Computed values

[r²SCAN+rVV10] CsH (space group Cmcm): ΔHf = -0.28 eV per atom [observed: CsH (Fm-3m): formation enthalpy = -54.18 kJ/mol, or -0.2808 eV/atom (298 K)]
[r²SCAN+rVV10] BaS3Sb (space group P21/c): ΔHf = -1.15 eV per atom
[GGA-PBE] AlBaGe (space group P-6m2): ΔHf = -0.48 eV per atom
[r²SCAN+rVV10] Li4Po6Sc5Te4 (space group C2/m): ΔHf = -1.19 eV per atom
[r²SCAN] LiLaTi2O6 (space group Cmcm): ΔHf = -3.33 eV per atom
[GGA-PBE] As2LaRh2 (space group P4/nmm): ΔHf = -0.96 eV per atom
[r²SCAN] SrPa2Ir3 (space group Cmcm): ΔHf = -0.77 eV per atom
[r²SCAN+rVV10] AgAlSe4Zn2 (space group I-42m): ΔHf = -0.76 eV per atom
[r²SCAN+rVV10] 6R-lead diiodide: ΔHf = -0.73 eV per atom [observed: PbI2 (P-3m1): formation enthalpy = -175.48 kJ/mol, or -0.60624 eV/atom (298 K)]
[GGA-PBE] AuBa (space group Fm-3m): ΔHf = -0.72 eV per atom
[r²SCAN] Li2MgTi2N4 (space group R3m): ΔHf = -1.23 eV per atom
[r²SCAN] PPd9 (space group Cm): ΔHf = -0.19 eV per atom